At the DFT (r2SCAN) level, HfGa (I41/amd) shows an interband ε_2 at 3 eV of 12 and an interband ε_2 at 5 eV of 11.